Simulation summary

According to r2SCAN+rVV10, one Ar atom in TiSi2O6 with an amorphous structure (remark: not checked against measurements; a learned potential made the glass) has a permeation energy barrier ΔE_perm (top of the easiest pathway through the glass, with the free gas as zero), median value for 5 cells of 1.30 eV and a median ZPE-corrected permeation barrier over 5 cells, from the free gas to the highest point of the easiest path through the amorphous network of 1.33 eV.
At the r2SCAN on HSE06 geometries level, the Zr–vacancy complex (ZrAl–VAl) in wurtzite AlN (charge -1, spin 1/2, about C1 symmetry, nucleus: N with 4 Al at 1.89 to 1.90 Å, 2.89 Å from the atom with the most spin, the lower in isotropic coupling's size of 2 such) (remark: in a test radical the isotropic part was over 25% off the all-electron value) shows an a_iso(¹⁴N) of 4.68 MHz and a dipolar hyperfine coupling T of ¹⁴N (A∥ = A_iso + 2T) of 2.11 MHz.
At the PBE0-D3(BJ)//ωB97X-D3(BJ) level, the reactant complex of the gas-phase protolysis Ru(Me-amd)2(CO)2 + CH3CH(CH3)OH → Ru(CH3CH(CH3)O)(Me-amd)(CO)2 + HMe-amd (singlet; HMe-amd: N,N'-dimethylacetamidine, Me-amd: N,N'-dimethylacetamidinate) (remark: not checked against measurements) shows a ΔH(298 K) relative to separated reactants of -30.7 kJ mol⁻¹.
At the LAK with a full core hole on r2SCAN geometries level, an O atom (neighbours Zn at 1.98 Å (which has 5 O), Zn at 1.98 Å (4 O), In at 2.14 Å (5 O), In at 2.17 Å (5 O)) in amorphous In-Zn oxide (In:Zn = 1:2) (defect-free, quenched sample 3, rearranged to a lower form, 1 eV broadening, energy scale calibrated to ZnO's measured peak) (remark: such values missed their lab check; a learned potential made the glass) shows a photon energy at which the O K-edge absorption cross section first reaches 0.25 Mb of 531.74 eV, a spectral centroid E_c of the oxygen K-edge absorption in the range 528 to 548 eV of 538.71 eV, an O K-edge NEXAFS peak position (1st of 4) of 533.5 eV, an O K-edge XAS peak position (peak 2 of 4) of 535.9 eV, an O K-edge XAS peak energy E_peak (3rd of 4) of 539.6 eV and an E_peak (O K-edge XAS, peak 4 of 4) of 543.0 eV.